Simulation summary

- MnNaRb2F6 (space group I4/mmm, no. 139), substitutional cobalt impurity at the manganese site (Co_Mn), 1 in 4: r2SCAN meta-GGA (remark: doubtful: the moment doesn't fit the electron count, so bands are partly filled on this k-mesh) net spin moment of the cell 15.19 μB, largest spin moment on one atom 3.348 μB
- ZnNiAs (space group P4/nmm, no. 129): DFT-LDA density of states within about 0.2 eV of the Fermi level 0.436 states/eV per atom, shear modulus (Hill average) 49.31 GPa, Young's modulus (Hill average) 131.6 GPa, elastic constant C11 195.9 GPa, elastic constant C12 83.06 GPa, elastic constant C13 96.02 GPa
- MoTaSi(10-10) slab (space group P-62m, no. 189), 17.9 Å film: r2SCAN+SOC work function 4.48 eV
- NiRu4Y5(110) slab (space group P4/mmm, no. 123), 7.1 Å film: r2SCAN meta-GGA computed band gap 0.00 eV
- Nb2MoWSe8 (space group Pm): rev-vdW-DF2 density of states within about 0.4 eV of the Fermi level 0.427 states/eV per atom, energy of mixing from NbMoSe4 and NbWSe4 in the R3m structure -0.969 meV/atom
- Al2GaInSb4 (space group I-4, no. 82), substitutional cadmium impurity at the indium site (Cd_In), 1 in 5: r2SCAN meta-GGA (remark: doubtful) substitution energy 0.66 eV
- ZnMgSi2O6(001) slab (space group C2/c, no. 15), 7.4 Å film: HSE06 hybrid DFT computed smallest direct gap 4.419 eV
- iridium dinitride (space group P21/c, no. 14), substitutional lutetium impurity at the iridium site (Lu_Ir), 1 in 12: r2SCAN meta-GGA computed gap between filled and empty levels 0.037 eV
- Au3Pd4Ti4(101) slab (space group I4/mmm, no. 139), 9.9 Å film: GAM density of states within about 0.2 eV of the Fermi level 1.306 states/eV per atom
- BiSbAs2 (space group R3m, no. 160): r2SCAN+D3(BJ) density of states within about 0.4 eV of the Fermi level 0.160 states/eV per atom
- CrIrAl2 (space group Fm-3m): r2SCAN meta-GGA volume 13.7 Å³/atom
- bismuth orthotantalate (space group P-1, no. 2), substitutional molybdenum impurity at the bismuth site (Mo_Bi) (site 2 of 2), 1 in 4: HISS (remark: doubtful: differences from other cells or methods may come from unequal k-meshes, smearings or other settings) largest spin moment on one atom 1.946 μB
- Pt2Y7Se2 (space group Imm2, no. 44): MACE-MPA-0 (machine-learned potential) lowest optical phonon at the zone centre (negative if imaginary) 53.79 cm⁻¹
- Sr3Pd3Si (space group P-1), neutral Si interstitial, 28-atom cell: DFT (PBEsol) density of states within about 0.4 eV of the Fermi level 0.499 states/eV per atom
- AlIn2P3 (space group C2221, no. 20), neutral phosphorus-on-aluminum antisite (P_Al), 24-atom cell, from the pure elements: r2SCAN meta-GGA formation energy 3.54 eV
- silicon monophosphide (space group Pnnm, no. 58): MS-B86bl onset of strong absorption (10 per μm) 1.963 eV, reflectance at 589 nm 38.75 %, refractive index at 589 nm 4.149, extinction coefficient at 589 nm 0.762, refractive index at 193 nm 1.566, extinction coefficient at 193 nm 2.737